Computed values

LaPtP (space group P-6m2) was studied in RPA@r2SCAN, where its ΔEf equals -1.4 eV/atom.